Simulation summary

Q: What does r²SCAN molecular dynamics give for one impact of a neutral 25 eV He atom on clean W(100) (incident along the normal, on a line that passes 0.19 Å from W 1.5 Å below the top and 0.21 Å from W 4.7 Å below the top, slab at 0 K) (remark: one trajectory, not a mean)?
A: The deepest penetration of the helium projectile beneath the uppermost slab atom (negative if it stays above that atom) is 0.53 Å, the distance of closest approach between the projectile and any W atom is 1.01 Å and the maximum W recoil energy in the slab is 1.73 eV.